transition-state theory on RPBE with PBEsol's prefactor gives an isolated Co adatom at the A step of stepped Pd(111) (square microfacet) (remark: the same calculation in r2SCAN+rVV10 missed its lab check on barriers; the adatom is metastable, as it's lower once it enters or rearranges the surface; the slab's magnetism may be an artefact) a per-path rate constant for hopping along the foot of the step at 25 °C of 3600 s⁻¹, a per-path rate constant for hopping along the foot of the step at 100 °C of 250000 s⁻¹, a per-path rate constant for hopping along the foot of the step at 250 °C of 3.2e+07 s⁻¹ and a per-path rate constant for hopping along the foot of the step at 400 °C of 4.6e+08 s⁻¹.